Computed values

In2AlP2Sb (space group No. 44), +2% uniaxial strain along [001]; SCAN (remark: doubtful); hole effective mass mh* harmonically averaged over directions: 0.137 m_0
BiNbO4 (space group No. 65); PBE; hole effective mass mh* harmonically averaged over directions: 0.378 m_0
TiSiC2 (space group No. 160); optB88-vdW; hole effective mass mh* harmonically averaged over directions: 1.415 m_0
CsK3Cl4 (space group No. 166), -2.4% uniaxial strain along [11-20], other dimensions held; PBE; hole effective mass mh* harmonically averaged over directions: 1.832 m_0; E_strained − E_unstrained: 1.945 meV per atom; uniaxial stress (tension positive): -0.643 GPa
Sr2TiSnO6 (space group No. 87); GLLB-SC (remark: doubtful); hole effective mass mh* harmonically averaged over directions: 2.066 m_0
LiBiO3 (space group No. 167), at 5 GPa; r²SCAN (remark: doubtful); hole effective mass mh* harmonically averaged over directions: 2.321 m_0
Pb2SeTe (space group No. 123), +1.5% uniaxial strain along [110], other dimensions held; PBE (remark: doubtful: the gap is so narrow that the bands may be inverted); hole effective mass mh* harmonically averaged over directions: 0.121 m_0
GaLuO3 (space group No. 155); PBE; hole effective mass mh* harmonically averaged over directions: 2.020 m_0
α-AgSbS2 (space group No. 15), +1.5% uniaxial strain along [001]; r²SCAN; hole effective mass mh* harmonically averaged over directions: 0.945 m_0; E_strained − E_unstrained: 0.540 meV per atom; uniaxial stress (tension positive): 0.497 GPa
In2Ga2Al3P7 (space group No. 119); LDA; hole effective mass mh* harmonically averaged over directions: 0.240 m_0
NaBiZrTiO6 (space group No. 8); WC (remark: doubtful); hole effective mass mh* harmonically averaged over directions: 1.776 m_0
Ge3SiO8 (space group Cmmm); TASK; hole effective mass mh* harmonically averaged over directions: 1.296 m_0
Al2Ga2SiO8 (space group C2/m), +1.6% uniaxial strain along [100]; LDA (remark: doubtful); hole effective mass mh* harmonically averaged over directions: 3.266 m_0
GaB2N2P (space group P3m1), at 5 GPa; TASK; hole effective mass mh* harmonically averaged over directions: 0.320 m_0
ZrSnO4 (space group Cmmm); PBEsol; hole effective mass mh* harmonically averaged over directions: 1.685 m_0
β-NbNO, +1.5% biaxial strain in the (001) plane; PBEsol (remark: doubtful); hole effective mass mh* harmonically averaged over directions: 1.155 m_0